DFT results

Crystal & Space group & Functional & a-axis resistivity at room temperature [uOhm cm] & ρ$_c$(300 K) [uOhm cm] \\
\hline
hexagonal BNb$_5$Si$_3$ & P6$_3$/mcm & r²SCAN & 42 & 35 \\